Computed values

Q: What does DFT (r2SCAN) give for BaPd2SnP [P4/nmm]?
A: The bulk resistivity times mean free path along the axis where the product is largest is 22.5 ×10⁻¹⁶ Ω m².

Q: What does r2SCAN+rVV10 give for 1T-PdSe2 [P-3m1]?
A: The bulk resistivity times mean free path along the axis where the product is largest is 17.5 ×10⁻¹⁶ Ω m².

Task: estimate the DFT (r2SCAN) result for YPd2Zn9 [I41/amd].
Answer: bulk resistivity times mean free path along the axis where the product is largest 19.1 ×10⁻¹⁶ Ω m²

Task: estimate the DFT (r2SCAN) result for Sc4IrAg3 [P4/mmm].
Answer: bulk resistivity times mean free path along the axis where the product is largest 11.1 ×10⁻¹⁶ Ω m²

Q: What does DFT (r2SCAN) give for Mg2Pt3Al2 [R-3m]?
A: The bulk resistivity times mean free path along the axis where the product is largest is 116 ×10⁻¹⁶ Ω m².

Task: estimate the DFT (r2SCAN) result for YNiGa2Al4 [P4/mmm].
Answer: bulk resistivity times mean free path along the axis where the product is largest 22.8 ×10⁻¹⁶ Ω m²

Task: estimate the DFT (r2SCAN) result for Mg16PdAl12 [R3m].
Answer: bulk resistivity times mean free path along the axis where the product is largest 21.1 ×10⁻¹⁶ Ω m²

Task: estimate the DFT (r2SCAN) result for HfGeTe [P4/nmm].
Answer: bulk resistivity times mean free path along the axis where the product is largest 244 ×10⁻¹⁶ Ω m²

Q: What does DFT (r2SCAN) give for W2C (ditungsten carbide) [P-31m]?
A: The bulk resistivity times mean free path along the axis where the product is largest is 10.0 ×10⁻¹⁶ Ω m².

Task: estimate the DFT (r2SCAN) result for Cr2CAs [R-3m].
Answer: bulk resistivity times mean free path along the axis where the product is largest 54.1 ×10⁻¹⁶ Ω m²

Q: What does DFT (r2SCAN) give for Y2ZrFe9 [R-3m]?
A: The bulk resistivity times mean free path along the axis where the product is largest is 26.8 ×10⁻¹⁶ Ω m² and the spin polarisation of the current is 38 %.

Q: What does r2SCAN+rVV10 give for La4Bi2AsS [Imma]?
A: The bulk resistivity times mean free path along the axis where the product is largest is 35.9 ×10⁻¹⁶ Ω m².

Q: What does DFT (r2SCAN) give for BaSr5 [C2/m]?
A: The bulk resistivity times mean free path along the axis where the product is largest is 84.2 ×10⁻¹⁶ Ω m².

Q: What does DFT (r2SCAN) give for Y3Fe4Ge4 [C2/m]?
A: The bulk resistivity times mean free path along the axis where the product is largest is 65.0 ×10⁻¹⁶ Ω m².

Q: What does DFT (r2SCAN) give for Ba2Sr2In2N [I41/amd]?
A: The bulk resistivity times mean free path along the axis where the product is largest is 235 ×10⁻¹⁶ Ω m² and the spin polarisation of the current is -23 %.

Q: What does DFT (r2SCAN) give for Ni4Cu3In [Pmma]?
A: The bulk resistivity times mean free path along the axis where the product is largest is 14.4 ×10⁻¹⁶ Ω m² and the spin polarisation of the current is 16 %.

Task: estimate the DFT (r2SCAN) result for NbPt9Cu2 [P4/mmm].
Answer: bulk resistivity times mean free path along the axis where the product is largest 12.1 ×10⁻¹⁶ Ω m²

Q: What does DFT (r2SCAN) give for Ag3ZnGa [C2/m]?
A: The bulk resistivity times mean free path along the axis where the product is largest is 16.9 ×10⁻¹⁶ Ω m².

Task: estimate the DFT (r2SCAN) result for YHfCo2 [P4/mmm].
Answer: bulk resistivity times mean free path along the axis where the product is largest 13.9 ×10⁻¹⁶ Ω m² and spin polarisation of the current 45 %

Task: estimate the DFT (r2SCAN) result for La2YPd2 [P4/mbm].
Answer: bulk resistivity times mean free path along the axis where the product is largest 23.8 ×10⁻¹⁶ Ω m²

Task: estimate the DFT (r2SCAN) result for Cu2InGe [P21/m].
Answer: bulk resistivity times mean free path along the axis where the product is largest 12.1 ×10⁻¹⁶ Ω m²

Q: What does DFT (r2SCAN) give for YPtAl4 [Cmcm]?
A: The bulk resistivity times mean free path along the axis where the product is largest is 37.5 ×10⁻¹⁶ Ω m².

Q: What does DFT (r2SCAN) give for ScAuGa [P-62m]?
A: The bulk resistivity times mean free path along the axis where the product is largest is 370 ×10⁻¹⁶ Ω m².

Task: estimate the DFT (r2SCAN) result for Nb8Ni2PdSb4 [I-42m].
Answer: bulk resistivity times mean free path along the axis where the product is largest 34.8 ×10⁻¹⁶ Ω m²

Q: What does DFT (r2SCAN) give for ErPtSn [P-62m]?
A: The bulk resistivity times mean free path along the axis where the product is largest is 48.1 ×10⁻¹⁶ Ω m².

Task: estimate the r2SCAN+rVV10 result for Sr3Ag4Sb4 [Immm].
Answer: bulk resistivity times mean free path along the axis where the product is largest 360 ×10⁻¹⁶ Ω m²

Task: estimate the DFT (r2SCAN) result for Hf4Ta2C3As3 [C2/c].
Answer: bulk resistivity times mean free path along the axis where the product is largest 44.7 ×10⁻¹⁶ Ω m²

Q: What does DFT (r2SCAN) give for ScHf2Co [Pnma]?
A: The bulk resistivity times mean free path along the axis where the product is largest is 33.4 ×10⁻¹⁶ Ω m².

Task: estimate the DFT (r2SCAN) result for Sc2PtGa [P21/m].
Answer: bulk resistivity times mean free path along the axis where the product is largest 41.0 ×10⁻¹⁶ Ω m²

Q: What does DFT (r2SCAN) give for CaPtZn11 [C2/m]?
A: The bulk resistivity times mean free path along the axis where the product is largest is 16.5 ×10⁻¹⁶ Ω m².

Q: What does DFT (r2SCAN) give for NiGe2 (nickel digermanide) [C2/m]?
A: The bulk resistivity times mean free path along the axis where the product is largest is 28.8 ×10⁻¹⁶ Ω m².

Q: What does DFT (r2SCAN) give for V12Rh3Pt [Pmmm]?
A: The bulk resistivity times mean free path along the axis where the product is largest is 14.3 ×10⁻¹⁶ Ω m².